Calculated properties

| formula | symmetry | case | theory | remark | enthalpy of formation [eV/atom] | observed |
|---|---|---|---|---|---|---|
| Ga2Cu | Fm-3m | - | PW91 | doubtful: it includes the strain energy of another functional's geometry | -0.08 | - |
| In3Ga3As5Sb | Pm, monoclinic | - | MS2 | doubtful: it includes the strain energy of another functional's geometry | -0.22 | - |
| Li12Cl9I2Br | C2/m, monoclinic | - | LDA | - | -2.02 | - |
| rock-salt ScN | Fm-3m | - | PBE | - | -1.92 | formation enthalpy -284.5 kJ/mol (single crystal, 298 K) |
| TiSiN2O | Cc | - | LAK | doubtful: it includes the strain energy of another functional's geometry | -1.92 | - |
| marcasite-type RuAs2 | Pnnm, orthorhombic | - | PBE | doubtful: it includes the strain energy of another functional's geometry | -0.28 | - |
| LaRhSi3 | I4mm | - | SevenNet-0 (machine-learned potential) | - | -0.85 | - |
| Mo3WTe8 | - | sheet | rSCAN | doubtful: it includes the strain energy of another functional's geometry | -0.25 | - |
| RuCoAl2 | P4/mmm, tetragonal | - | MACE-MPA-0 (machine-learned potential) | - | -0.63 | - |
| Ge3Si3P4As2 | Cm, monoclinic | - | PBE+D3(BJ) | - | -0.05 | - |
| ordered Hg0.5Cd0.5Te | I-42d, tetragonal | - | PBE | doubtful: it includes the strain energy of another functional's geometry | -0.29 | - |
| CuSnO2 | P4mm, tetragonal | freestanding sheet, 1-layer | LDA | - | -0.92 | - |